| formula | symmetry | functional | L* (CIELAB colour) | CIE a* | b* value | colour coordinate C* (CIELAB) |
|---|---|---|---|---|---|---|
| La2MnAgC | P4/mmm | r²SCAN | 74 | -4 | 6 | 7 |
| TaPd3Au | C2/m | r²SCAN | 80 | 0.00 | 2 | 2 |
| Y3Mg3RhCuGa | P-6 | r²SCAN | 83 | -4 | 3 | 5 |
| Sr2Ru2P2N | C2/m | r²SCAN | 73 | 0.00 | 4 | 4 |
| Pt2RhAl | Fmmm | r²SCAN | 82 | 0.00 | -2 | 2 |
| PbMn7O12 | Im-3 | r2SCAN+U | 50 | 0.00 | 7 | 7 |
| Li2InSn | Pmmn | r²SCAN | 87 | -1 | 1 | 2 |
| ZrTi2Ir3 | P4/mmm | r²SCAN | 81 | -2 | 7 | 7 |